Simulation summary

With HSE06 hybrid DFT, we obtain for Sn-site La in ordered inverse spinel zinc orthostannate (P4_122) (remark: not checked against measurements) a minimum stable charge state of -1 e.
With HSE06 hybrid DFT, we obtain for interstitial Au in rhombohedral yttrium oxyfluoride (remark: a lower state may be missing; the guest may have taken a host atom's site; a further charge may be stable; this method missed its lab check) a minimum stable charge state of -1 e.
With r2SCAN+rVV10 with HSE06 band edges, we obtain for S-site Bi in stibnite antimony trisulfide (at the 4c position, 3 × Sb at ⟨d⟩ = 2.75 Å) (remark: this method missed its lab check) a minimum stable charge state of -1 e.
With HSE06 hybrid DFT, we obtain for Mo-site Ir in 2H-molybdenum diselenide (remark: a charge may not be stable; a lower state may be missing; a further charge may be stable) a minimum stable charge state of -1 e.